Simulation summary

At the HISS level, a (110) film of Ni4PtFeMn4 (about 9 Å thick, orientation given in the ordered crystal's axes, with cobalt in place of the outermost manganese) shows a computed bandgap energy of 0.0 eV.